Computed values

We ran r2SCAN on the (10-10) facet of Al2 Ga1 N3 [P31m] (4.7 Å thick layer) and found that its mean nearest-neighbor separation is 1.831 Å, its separation of the film's two opposite outermost atomic planes is 3.099 Å and its separation of the closest pair of atoms is 1.791 Å.
When Ti2CrMnO8 [Cm] is calculated with HSE06, the magnetic moment is 0.42 μB per atom.
We ran r2SCAN on ordered TaW0.5Mo0.5C2 [P3m1] and found that its a-axis lattice constant is 2.972 Å, its c-axis length is 11.41 Å, its density is 13.12 g/cm³, its mean nearest-neighbor separation is 2.209 Å and its separation of the closest pair of atoms is 2.183 Å.
When As_Te in Al1 Ga1 Se3 Te1 Zn1 [P1] (1 in every 5 substituted) is calculated with PET-OMat-S (machine-learned potential), the substitutional energy is 1.03 eV.
When Ca9 In4 [I4/m] is calculated with PBEsol, the formation energy from the elements is -0.36 eV atom⁻¹.
When Hf4N5 [I4/m] is calculated with PBEsol, the formation energy from the elements is -1.85 eV atom⁻¹.
When Pd2 Ti3 [P4/mmm] is calculated with r2SCAN, the volume per atom is 15.8 Å^3/atom.
When the (110) facet of Al1 Fe2 W1 [P4/mmm] (8.1 Å thick layer) is calculated with optB86b-vdW, the density of states N(E) averaged over approximately E_F ± 0.2 eV is 0.681 states/eV per atom.
We ran r2SCAN on Se_S (site 3 of 8) in Nb1 S4 W1 [R3m] (1 in every 24 substituted) and found that its density of states N(E) averaged over approximately E_F ± 0.4 eV is 0.353 states/eV per atom.
When La1 Ni2 Pd3 [P6/mmm] is calculated with r2SCAN, the density of states N(E) averaged over approximately E_F ± 0.4 eV is 0.986 states/eV per atom.
When P substituting for N (next to 3 Mg and 3 Ta) in Mg4Ta3MnN8 [R-3m] (1 in 16) is calculated with r²SCAN+rVV10 (remark: doubtful: the cell isn't fully relaxed), the density of states N(E) averaged over approximately E_F ± 0.4 eV is 0.247 states/eV per atom, the spin polarization near the Fermi level is 32.08 %, the net spin magnetization integrated over the cell is 9.131 μ_B and the maximum local spin moment is 4.101 μ_B.
We ran optB88-vdW on Ag6 Ir1 Pd1 Ru1 [Imm2] (remark: doubtful: it includes the strain energy of another functional's geometry) and found that its formation energy from the elements is 0.35 eV atom⁻¹.
We ran DSH on Ag2 I6 Te1 [R-3] and found that its calculated bandgap energy is 2.75 eV.
When the (010) facet of Au5 Cu6 Ni1 [Cmmm] (5.8 Å thick layer) is calculated with EAM (force field), the surface energy is 1.35 J m-2.
We ran r2SCAN on Co2 Cu1 Sn4 [C2/m] and found that its a-axis lattice constant is 7.123 Å, its cell parameter along the b axis is 4.108 Å, its c-axis length is 9.113 Å, its density is 8.463 g/cm³, its mean nearest-neighbor separation is 2.571 Å and its Cu–neighbour distance averaged over the 8 closest atoms is 2.687 Å.
We ran r²SCAN+D3(BJ)-ATM on Mo2GaC MAX phase [P63/mmc] and found that its density of states N(E) averaged over approximately E_F ± 0.4 eV is 0.547 states/eV per atom.
We ran r2SCAN on neutral V_Ti in Mo1 Ru1 Ti2 [P4/mmm] (32-atom supercell) and found that its average outward breathing displacement of the defect's nearest neighbours is -0.044 Å and its maximum change in position of a host atom is 0.276 Å.
When Se_Te in As1 Sn3 Te2 [P-1] (1 in every 12 substituted) is calculated with r2SCAN (remark: doubtful: it includes the strain energy of another functional's geometry), the substitutional energy is -0.28 eV.
We ran r²SCAN+SOC on Nb_Zr (6-fold site) in C4 Sc2 Zr3 [C2/m] (1 in every 9 substituted) and found that its density of states N(E) averaged over approximately E_F ± 0.4 eV is 0.327 states/eV per atom.
When Zn substituting for Mg (next to 2 Au, 8 Mg and 2 Pd) in Mg8PdAu2 [Immm] (1 in 32) is calculated with r2SCAN, the substitutional energy is 0.13 eV.
We ran MACE-MPA-0 (machine-learned potential) on Pb2GeO4 [Pmc21] (remark: doubtful: it relaxed to a cell whose proportions differ from the given one's by over 8%) and found that its ΔH_mix relative to Pb3O4 (P42/mbc) and Ge3O4 (P42/mbc) is 79.28 meV atom⁻¹.
We ran r2SCAN on chalcopyrite MgGeSb2 and found that its volume per atom is 31.4 Å^3/atom.
We ran PBEsol on ordered In0.2Al0.8As0.2Sb0.6P0.2 [Cm] and found that its hole effective mass m_h* harmonically averaged over directions is 0.292 mₑ and its ΔH_mix relative to InAl4AsSb4 (Imm2) and InAl4AsP4 (Imm2) is 27.92 meV atom⁻¹.
We ran PBEsol on the (100) facet of Co2 Cu1 Ru1 [I-4m2] (7.0 Å thick layer) and found that its calculated bandgap energy is 0.00 eV.